compound & symmetry & experiment & theory & result \\
\hline
BaThO3 (barium thorate) & Imma, orthorhombic & BaThO3 (perovskite type): density 7.68 g/cm³ (X-ray cell volume) & r2SCAN+rVV10 & mass density 7.64 g/cc; crystal binding energy relative to isolated atoms 7.11 eV/atom \\
IrCuBe2 & P4/mmm, tetragonal & - & DFT (r2SCAN) & mass density 11.12 g/cc; crystal binding energy relative to isolated atoms 5.11 eV/atom; electronic density of states at the Fermi level N(EF) 0.236 per eV per atom \\
Nb3SiB5 & P-62m, hexagonal & - & DFT (r2SCAN) & mass density 6.55 g/cc; energy above the convex hull of competing phases 249 meV atom⁻¹; crystal binding energy relative to isolated atoms 6.57 eV/atom; electronic density of states at the Fermi level N(EF) 0.39 per eV per atom \\
LaCo5P3 & Cmcm & density 7.22 g/cm³ (X-ray density, X-ray diffraction) & DFT (r2SCAN) & mass density 7.42 g/cc; energy above the convex hull of competing phases -5 meV atom⁻¹; crystal binding energy relative to isolated atoms 4.91 eV/atom; electronic density of states at the Fermi level N(EF) 0.43 per eV per atom \\
TlSbO3 & R-3 & - & optB86b-vdW & mass density 6.97 g/cc; energy above the convex hull of competing phases -83 meV atom⁻¹ \\
monoclinic zinc tungstate & - & density 7.872 g/cm³ (wolframite, 298 K, X-ray diffraction) & r2SCAN+D4 & mass density 7.98 g/cc \\
CaPdTe & F-43m, cubic & - & r2SCAN+rVV10 & mass density 6.31 g/cc; energy above the convex hull of competing phases 96 meV atom⁻¹; crystal binding energy relative to isolated atoms 4.24 eV/atom \\
CaMgPd & P4/nmm & - & DFT (PBEsol) & mass density 4.25 g/cc; electronic density of states at the Fermi level N(EF) 0.43 per eV per atom \\
scheelite-type sodium pertechnetate & I4_1/a, tetragonal & - & DFT (r2SCAN) & mass density 3.74 g/cc; energy above the convex hull of competing phases -143 meV atom⁻¹; crystal binding energy relative to isolated atoms 4.89 eV/atom \\
Hf3Re & Immm, orthorhombic & - & DFT (PBEsol) & mass density 15.44 g/cc; electronic density of states at the Fermi level N(EF) 0.78 per eV per atom \\
columbite-type tin dioxide & - & SnO2 (cassiterite, P42/mnm): density 6.99 g/cm³ (gem-quality mineral); SnO2 (tetragonal, P42/mnm): cohesive energy 4.7372 eV per atom (0 K) & DFT (r2SCAN) & mass density 7.03 g/cc; energy above the convex hull of competing phases 17 meV atom⁻¹; crystal binding energy relative to isolated atoms 4.83 eV/atom \\
RbAgTe & Pmma & - & r2SCAN+rVV10 & mass density 4.92 g/cc; crystal binding energy relative to isolated atoms 2.85 eV/atom \\
Si12O23 & P1 & - & DFT (r2SCAN) & mass density 2.63 g/cc; energy above the convex hull of competing phases 29 meV atom⁻¹; crystal binding energy relative to isolated atoms 6.42 eV/atom \\
SrNdON & P4/mmm, tetragonal & - & DFT (r2SCAN) & mass density 6.34 g/cc; energy above the convex hull of competing phases 71 meV atom⁻¹ \\
Mn3GeH & Pm-3m, cubic & - & DFT (r2SCAN) & mass density 6.97 g/cc; energy above the convex hull of competing phases -13 meV atom⁻¹; crystal binding energy relative to isolated atoms 3.32 eV/atom; electronic density of states at the Fermi level N(EF) 0.36 per eV per atom \\
Na2Pb2O5 & Cmcm, orthorhombic & - & DFT (r2SCAN) & mass density 7.31 g/cc; energy above the convex hull of competing phases 18 meV atom⁻¹; crystal binding energy relative to isolated atoms 3.74 eV/atom \\